Crystal, Symmetry, Functional, Formation enthalpy [eV/atom]
Zr2TaC2, C2/c, r2SCAN, -0.8
Y2ZnTe, R-3m, optB86b-vdW, -0.8
IrSn2Th6, P-62m, r2SCAN, -0.6
Rb4Te4Zr, P4_2/nmc, HSE06, -1.2
BiO6Sr2V, Cmc2_1, r2SCAN+U, -2.7
B4Ir5La2, Fmmm, r2SCAN, -0.8
As2CaO8Zr, I-4m2, HSE06, -2.3
AgGaSe4Zn2, I-4, r2SCAN, -0.7